DFT results

Task: estimate the r2SCAN result for tetragonal CsMg₄Sb₃ (P4/mmm).
Answer: calculated electronic band gap 1.30 eV

Task: estimate the LDA result for rhombohedral MgCdZn₃S₅ (R3m).
Answer: calculated electronic band gap 1.52 eV

Task: estimate the GW (G0W0@HSE06) result for Li2ScO6Cl (R-3).
Answer: calculated electronic band gap 4.81 eV

Task: estimate the HSE06 result for monoclinic Cs₃Rb₃H₃BrCl₂ (Cm).
Answer: calculated electronic band gap 4.15 eV

Q: What does PBEsol give for wurtsalt ZnZrN₂ (+1.5% (0001) biaxial strain)?
A: The calculated electronic band gap is 2.14 eV.

Q: What does HSE06 give for triclinic Ti₂Sn₂Te₃SSe₄ (P1) ([010], [001] shear strain component = +2.4%)?
A: The calculated electronic band gap is 0.93 eV.

Task: estimate the HISS result for tetragonal VNi₂Ag (P4/mmm).
Answer: calculated electronic band gap 0.00 eV

Task: estimate the r2SCAN result for monoclinic Cu₄Fe₂SiGeS₈ (Pm).
Answer: calculated electronic band gap 0.63 eV

Q: What does HSE06 give for TiIrMgAl (F-43m) (on the lattice of TiIrZnAl)?
A: The calculated electronic band gap is 1.67 eV.

Task: estimate the HSE06 result for Ti2InC (P63/mmc) (+2.4% biaxial strain in the (10-10) plane).
Answer: calculated electronic band gap 0.00 eV
When unstrained Ti2InC (P63/mmc) is measured, the band gap is 0 eV (a metal, no gap).

Q: What does TM give for trigonal CuNiIn₃ (P3m1)?
A: The calculated electronic band gap is 0.00 eV.

Q: What does r2SCAN0 give for orthorhombic In₃NbO₄ (Imm2)?
A: The calculated electronic band gap is 2.69 eV.

Task: estimate the optB88-vdW result for tetragonal TaZr₄TiN₆ (P4mm).
Answer: calculated electronic band gap 0.00 eV

Q: What does MN15 give for monoclinic BaSr₂MgTe₄ (P2/m)?
A: The calculated electronic band gap is 3.29 eV.

Task: estimate the HSE06 result for monoclinic SrCaGe₂Se₄ (P2/m) (-1.2% (001) biaxial strain).
Answer: calculated electronic band gap 2.02 eV

Q: What does rSCAN give for hexagonal SrZnAg (P6̄m2) (with the lattice vectors of SrAuAg)?
A: The calculated electronic band gap is 0.00 eV.

Task: estimate the HSE06 result for tetragonal Cu₂GaScS₄ (I4̄2m).
Answer: calculated electronic band gap 2.26 eV

Q: What does HSE06 give for Ge2Sn4SiC (Amm2) (+0.8% uniaxial strain along [100])?
A: The calculated electronic band gap is 0.00 eV.

Task: estimate the HSE06 result for tetragonal Na₂HgSiS₄ (I4̄2m) (-1.5% axial strain in the [110] direction).
Answer: calculated electronic band gap 2.34 eV

Task: estimate the DD-r2SCANH result for wurtzite BeTe (P63mc) (at 2 GPa).
Answer: calculated electronic band gap 3.15 eV
As measured, BeTe (F-43m) at ambient pressure has a band gap of 2.8 eV.

Q: What does r2SCAN give for Sr2BiH2 (I4/mmm)?
A: The calculated electronic band gap is 0.00 eV.

Q: What does vdW-DF-cx give for Cd2TeO (P-4m2)?
A: The calculated electronic band gap is 0.00 eV.

Task: estimate the r2SCAN+rVV10 result for cubic MgCo₂In (Fm3̄m).
Answer: calculated electronic band gap 0.00 eV

Q: What does MS-B86bl give for orthorhombic Zn₃SeTe₂ (Imm2)?
A: The calculated electronic band gap is 1.25 eV.